Calculated properties

Task: estimate the r²SCAN+rVV10 result for Rb2NaLiS2 (space group Ibam).
Answer: effective mass of holes in the c direction 1.5 m_e, m_h* (∥ a) 1.6 m_e and hole effective mass along [010] 7.4 m_e

Q: What does r²SCAN give for Ca3GeN3 (space group R-3)?
A: The hole effective mass m_h* in the (001) plane is 3.3 m_e and the effective mass of holes in the c direction is 0.69 m_e.

Task: estimate the r²SCAN+U result for CsCuFeF6 (space group P1).
Answer: m*_h (∥ [101]) 9.1 m_e

Q: What does r²SCAN+U give for LiNiPt2O6 (space group C2/m)?
A: The hole effective mass at 4° from the a axis is 2.0 m_e, the hole effective mass along [010] is 4.8 m_e and the hole effective mass at 4° from the normal to the ab plane is 8.2 m_e.

Task: estimate the r²SCAN result for Ga2CrNpO8 (space group Cmmm).
Answer: m_h* (∥ a) 5.2 m_e and hole effective mass along [010] 5.8 m_e

Q: What does r²SCAN+U give for LaMoF6 (space group C2/m)?
A: The m*_h (5° off [101]) is 3.5 m_e, the hole effective mass along [010] is 8.6 m_e and the m*_h (15° off [10−1]) is 12 m_e.

Q: What does r²SCAN+U give for BaMn(PO4)ClF (space group P21/c)?
A: The hole band mass in a direction inclined at 4° to [001] is 2.5 m_e, the hole effective mass along [010] is 2.9 m_e and the m_h* (4° from a*) is 13 m_e.

Q: What does r²SCAN give for La4Si2O7Se3 (space group I41/amd)?
A: The hole effective mass m_h* in the (001) plane is 1.7 m_e and the effective mass of holes in the c direction is 1.2 m_e.

Q: What does r²SCAN give for Si (space group P21/m)?
A: The m_h* (∥ a) is 0.18 m_e, the hole effective mass along [010] is 0.52 m_e and the effective mass of holes along c* is 8.1 m_e.
In experiments on Si (phase not stated), the hole mass is 0.16 m_e (smallest effective mass).

Q: What does r²SCAN give for LiBaPuS3 (space group Cmcm)?
A: The m_h* (∥ a) is 0.57 m_e and the hole effective mass along [010] is 3.5 m_e.

Q: What does r²SCAN give for Cs3Cd2PaO6 (space group P-3m1)?
A: The hole effective mass m_h* in the (001) plane is 1.4 m_e and the effective mass of holes in the c direction is 6.4 m_e.

Q: What does r²SCAN give for K3Lu(PO4)2 (space group P-3)?
A: The hole effective mass m_h* in the (001) plane is 26 m_e and the effective mass of holes in the c direction is 12 m_e.

Task: estimate the r²SCAN+rVV10 result for C11H10Cu2I2N2S (space group P-1).
Answer: hole band mass in a direction inclined at 8° to [001] 7.4 m_e, effective mass of holes at 11° to the b-axis 12 m_e and m_h* (3° from a*) 26 m_e

Q: What does r²SCAN give for Sr2Zn3As2O2 (space group I4/mmm)?
A: The hole effective mass m_h* in the (001) plane is 0.32 m_e and the effective mass of holes in the c direction is 8.6 m_e.

Q: What does r²SCAN give for Ga2GeO4F2 (space group Pnma)?
A: The effective mass of holes in the c direction is 1.4 m_e, the hole effective mass along [010] is 4.5 m_e and the m_h* (∥ a) is 5.3 m_e.

Task: estimate the r²SCAN result for CdO (space group P63mc).
Answer: hole effective mass m_h* in the (001) plane 1.8 m_e and effective mass of holes in the c direction 2.6 m_e

Q: What does r²SCAN give for AgCd3Zr3F20 (space group P63/m)?
A: The effective mass of holes in the c direction is 0.21 m_e.

Q: What does r²SCAN give for NaBiF4 (space group P4/mmm)?
A: The hole effective mass m_h* in the (001) plane is 4.0 m_e and the effective mass of holes in the c direction is 3.1 m_e.

Q: What does r²SCAN give for BaPdP2O7 (space group Pnma)?
A: The hole effective mass along [010] is 0.36 m_e.

Q: What does r²SCAN+U+rVV10 give for CrRhBr6 (space group C2)?
A: The hole band mass in a direction inclined at 8° to [001] is 2.3 m_e, the hole effective mass along [010] is 3.2 m_e and the m_h* (8° from a*) is 4.8 m_e.

Task: estimate the r²SCAN+rVV10 result for Rb2YPuTe4 (space group P2/m).
Answer: hole effective mass along [010] 0.32 m_e, hole effective mass at 6° from the a axis 1.0 m_e and hole effective mass at 6° from the normal to the ab plane 4.6 m_e

Q: What does r²SCAN give for Ti2Ni2AlSb (space group I-42d)?
A: The hole effective mass m_h* in the (001) plane is 2.2 m_e and the effective mass of holes in the c direction is 2.5 m_e.

Task: estimate the r²SCAN+rVV10 result for Ba6P2N (space group P21/c).
Answer: hole effective mass along [010] 1.0 m_e, hole effective mass at 2° from the a axis 2.3 m_e and hole effective mass at 2° from the normal to the ab plane 8.3 m_e

Q: What does r²SCAN+U give for LaZnFeSnO6 (space group Pc)?
A: The hole effective mass at 19° from the a axis is 4.8 m_e, the hole effective mass along [010] is 5.8 m_e and the hole effective mass at 19° from the normal to the ab plane is 8.9 m_e.